Calculated properties

formula & case & method & remark & result \\
\hline
an interstitial O2 molecule in amorphous Ga2O3 & at a site beside a void where it rests at charge 0 as a triplet O2 molecule, with O bonded to no metal, and O bonded to no metal & HSE06 & a learned potential made the glass; not checked against measurements, and a related check on crystals missed; one site in one model & effective U of the defect 0.33 eV \\
an O vacancy near the interface of nitrided SiO2 on the polar faces of 4H-SiC & 1.5 Å into the amorphous SiO2 from interface 2, the C face, (000-1), of 4H-SiC against nitrided SiO2, at a site bonded to 2 Si & TASK & one site in one model; the same calculation in HSE06 missed its lab check & effective U for charge state +1 -0.09 eV \\
an interstitial O2 molecule in amorphous Ga-Zn oxide (Ga:Zn = 2:1) & at a site beside a void where it rests at charge 0 as a triplet O2 molecule, with O bonded to Zn at 2.34 Å, Zn at 2.48 Å, and O bonded to Zn at 2.37 Å & DD-PBE0 & a learned potential made the glass; not checked against measurements, and a related check on crystals missed; one site in one model; includes a lasting rearrangement of the glass & effective U of the defect 0.90 eV \\
Si dangling bond (backed by two Si and one O) near the interface of SiO2 on Si(001) (model 3) & 0.8 Å into the Si from interface 2 & r2SCAN & one site in one model; the same calculation in HSE06 failed its lab check & effective U for charge state 0 0.84 eV \\
interstitial O2 molecule in 4:2:3 amorphous In-Ga-Zn oxide (ratio In:Ga:Zn) & at a site beside a void where it rests at charge 0 as a triplet O2 molecule, with O bonded to In at 2.51 Å, In at 2.64 Å, and O bonded to no metal & DD-PBE0 & a learned potential made the glass; not checked against measurements, and a related check on crystals missed; one site in one model & effective U of the defect 0.60 eV \\
near-interface oxygen vacancy in a-HfO2/a-InGaZn4O7 & 2.7 Å into the amorphous InGaZn4O7 from interface 1, at a site bonded to 1 Ga + 3 Zn & HISS & one site in one model; includes a wider rearrangement of the stack; not converged with the cell's size; a lower structure may be missing; the same calculation in HSE06 missed its lab check & effective U for charge state +1 -1.45 eV \\
N on O's site in amorphous In-Ga-Zn oxide (In:Ga:Zn = 2:1:3) & at an O site originally bonded to Ga at 1.78 Å, Zn at 1.88 Å, Zn at 1.97 Å & DD-PBE0 & a learned potential made the glass; not checked against measurements, and a related check on crystals missed; a single hole may be bound too weakly; one site in one model & effective U of the defect 0.36 eV \\
O vacancy near the interface of ZrO2/SiO2 on the Si(001) substrate & 2.2 Å into the amorphous SiO2 from interface 1, the upper (001) face of Si against SiO2, at a site bonded to 2 Si & r2SCAN & one site in one model; not converged with the cell's size; the same calculation in HSE06 missed its lab check & effective U for charge state +1 0.02 eV \\
near-interface oxygen vacancy in a-Al2O3/a-InGaZn4O7 & 6.7 Å into the amorphous InGaZn4O7 from interface 2, at a site bonded to 1 Ga + 1 In + 1 Zn & TASK & one site in one model; not converged with the cell's size; a lower structure may be missing; the same calculation in HSE06 missed its lab check & effective U for charge state +1 -0.88 eV \\
interstitial H near the interface of Al2O3 on As-terminated In0.5Ga0.5As(001) & 1.6 Å into the In0.5Ga0.5As from interface 2, the lower As-terminated (001) face of In0.5Ga0.5As against Al2O3, bonded to 1 As at charge +1, bonded to 1 As at charge -1 & HSE06 & one site in one model; not converged with the cell's size; this method missed its lab check & effective U for charge state 0 -0.11 eV \\
near-interface oxygen vacancy in a-SiO2/a-InGaZnO4 & 0.8 Å into the amorphous InGaZnO4 from interface 1, at a site bonded to 1 Ga + 1 In + 1 Si & HISS & one site in one model; a lower structure may be missing; the same calculation in HSE06 missed its lab check & effective U for charge state +1 -1.22 eV \\
H interstitial near the amorphous Al2O3/amorphous InGa3Zn2O8 interface & 0.6 Å into the amorphous InGa3Zn2O8 from interface 1, bonded to 1 O at charge +1, bonded to 1 Zn at charge -1 & r2SCAN & one site in one model; its depth differs with its charge; the same calculation in HSE06 missed its lab check & effective U for charge state 0 -3.57 eV \\
interstitial H near the interface of amorphous Al2O3 on β-Ga2O3(-201) & 5.3 Å into the amorphous Al2O3 from interface 1, bonded to 1 O at charge +1, bonded to 2 Al at charge -1 & HISS & one site in one model; the same calculation in HSE06 missed its lab check & effective U for charge state 0 -4.12 eV \\
interstitial O2 molecule in 3:2:1 amorphous In-Ga-Zn oxide (ratio In:Ga:Zn) & at a site beside a void where it rests at charge 0 as a triplet O2 molecule, with O bonded to no metal, and O bonded to no metal & HISS & a learned potential made the glass; not checked against measurements, and a related check on crystals missed; one site in one model; includes a lasting rearrangement of the glass & effective U of the defect -0.37 eV \\
self-trapped holes (a peroxide at charge +2) in amorphous InGaZnO4 of low density (5.53 g/cm³) & on atoms within a few Å of an O site at the top of the valence band, originally bonded to Ga at 1.84 Å, Zn at 1.87 Å, Zn at 1.91 Å & HSE06 & a learned potential made the glass; not checked against measurements, and a related check on crystals missed; a single hole may be bound too weakly; one site in one model & effective U of the defect -0.44 eV \\
O vacancy near the interface of HfO2/SiO2 on the Si(110) substrate & 4.8 Å into the amorphous HfO2 from interface 2, the first interface of SiO2 with HfO2, at a site bonded to 3 Hf & r2SCAN & one site in one model; not converged with the cell's size; a lower structure may be missing; the same calculation in HSE06 missed its lab check & effective U for charge state +1 0.18 eV \\
Ga vacancy near the interface of Al2O3 on GaN(0001) & 1.6 Å into the GaN from interface 2, the N face, (000-1), of GaN against Al2O3, at a site bonded to 4 N & r2SCAN & one site in one model; the same calculation in HSE06 missed its lab check & effective U for charge state -1 0.58 eV \\
N on O's site in amorphous In-Ga-Zn oxide (In:Ga:Zn = 5:1:3) & at an O site originally bonded to Zn at 1.91 Å, Zn at 1.99 Å, In at 2.25 Å & HISS & a learned potential made the glass; not checked against measurements, and a related check on crystals missed; a single hole may be bound too weakly; one site in one model & effective U of the defect -0.57 eV \\
V_O near the m-HfO2(001)/a-SiO2 interface & 0.6 Å into the amorphous SiO2 from interface 2, at a site bonded to 1 Hf + 1 Si & HSE06 & one site in one model; not converged with the cell's size; this method missed its lab check & effective U for charge state +1 -0.95 eV \\
N on O's site in amorphous In-Ga-Zn oxide (In:Ga:Zn = 2:2:1) & at an O site originally bonded to Ga at 1.83 Å, Ga at 1.87 Å, In at 2.19 Å & r2SCAN & a learned potential made the glass; not checked against measurements, and a related check on crystals missed; a single hole may be bound too weakly; one site in one model & effective U of the defect 0.30 eV \\
V_Si near the interface of a pseudomorphic Si0.5Ge0.5 epilayer on Si(001) & 3.4 Å into the Si from interface 1, at a site bonded to 4 Si & TASK & one site in one model; the same calculation in HSE06 missed its lab check & effective U for charge state +1 0.11 eV \\
an interstitial O2 molecule in amorphous In-Ga-Zn oxide (In:Ga:Zn = 1:1:4) & mean over sites beside voids & r2SCAN & a learned potential made the glass; not checked against measurements, and a related check on crystals missed & effective U of the defect 0.44 eV \\
interstitial H near the pseudomorphic Al0.25Ga0.75N/GaN(0001) interface & 0.1 Å into the Al0.25Ga0.75N from interface 2, the N face, (000-1), of GaN against Al0.25Ga0.75N, bonded to 1 Ga + 1 N at charge +1, bonded to 1 Al + 2 Ga at charge -1 & r2SCAN & one site in one model; the same calculation in HSE06 missed its lab check & effective U for charge state 0 -1.57 eV \\
nitrogen vacancy (V_N) in the vicinity of the Si2N2O/Si(001) interface & 0.7 Å into the amorphous Si2N2O from interface 2, at a site bonded to 3 Si & r2SCAN & one site in one model; the defect moves or rebonds away from this site; the same calculation in HSE06 missed its lab check & effective U for charge state 0 -0.14 eV \\
a Ge dangling bond (backed by three Ge) near the interface of GeO2 on Ge(001) (model 2) & 2.3 Å into the Ge from interface 1 & HISS & one site in one model; the same calculation in HSE06 failed its lab check on Si and SiC & effective U for charge state 0 0.41 eV \\
O interstitial in amorphous In2O3 & at a site where it rests at charge 0 as a peroxide ion, with O bonded to In at 2.12 Å, In at 2.20 Å, and O bonded to In at 2.17 Å, In at 2.21 Å & HSE06 (relaxed in HSE06) & a learned potential made the glass; not checked against measurements, and a related check on crystals missed; one site in one model & effective U of the defect -0.75 eV \\
an interstitial O2 molecule in amorphous In-Ga-Zn oxide (In:Ga:Zn = 1:1:2) & at a site beside a void where it rests at charge 0 as a triplet O2 molecule, with O bonded to no metal, and O bonded to no metal & DD-PBE0 & a learned potential made the glass; not checked against measurements, and a related check on crystals missed; one site in one model & effective U of the defect 0.85 eV \\
an interstitial O2 molecule in amorphous In-Ga-Zn oxide (In:Ga:Zn = 1:3:2) & at a site beside a void where it rests at charge 0 as a triplet O2 molecule, with O bonded to no metal, and O bonded to no metal & HSE06 & a learned potential made the glass; not checked against measurements, and a related check on crystals missed; one site in one model & effective U of the defect 0.88 eV \\
interstitial O in a non-crystalline In-Ga-Zn mixed oxide (In:Ga:Zn = 5:1:6 by moles of metal) & at a site where it rests at charge 0 as a peroxide ion, with O bonded to Zn at 1.97 Å, Zn at 1.99 Å, and O bonded to In at 2.15 Å, In at 2.24 Å & r2SCAN & a learned potential made the glass; not checked against measurements, and a related check on crystals missed; a single hole may be bound too weakly; one site in one model & effective U of the defect -0.52 eV \\
O interstitial in an amorphous In-Zn mixed oxide (In:Zn = 1:5 by moles of metal) & at a site where it rests at charge 0 as a peroxide ion, with O bonded to Zn at 1.96 Å, Zn at 2.01 Å, Zn at 2.17 Å, and O bonded to Zn at 2.05 Å, In at 2.20 Å & HSE06 (relaxed in HSE06) & a learned potential made the glass; not checked against measurements, and a related check on crystals missed; one site in one model; a lower form of another sort isn't counted & effective U of the defect -0.84 eV \\
N on O's site in amorphous In-Ga-Zn oxide (In:Ga:Zn = 10:1:1) & at an O site originally bonded to In at 2.15 Å, In at 2.15 Å, In at 2.21 Å, In at 2.21 Å & r2SCAN & a learned potential made the glass; not checked against measurements, and a related check on crystals missed; a single hole may be bound too weakly; one site in one model & effective U of the defect 0.30 eV \\
N-doped amorphous In-Zn-O (one N_O, In:Zn = 5:1) & at an O site originally bonded to Zn at 1.86 Å, Zn at 1.98 Å, In at 2.04 Å & HSE06 (relaxed in HSE06) & a learned potential made the glass; not checked against measurements, and a related check on crystals missed; one site in one model & effective U of the defect 0.71 eV \\